Calculated properties

Crystal & Symmetry & System & Method & Computed gap between filled and empty levels [eV] \\
\hline
Al4As3Bi & P3m1 & - & SCAN & 0.180 \\
tetragonal ZrSiS & P4/nmm, no. 129 & neutral S vacancy, 24-atom supercell & DFT (PBEsol) & 0.000 \\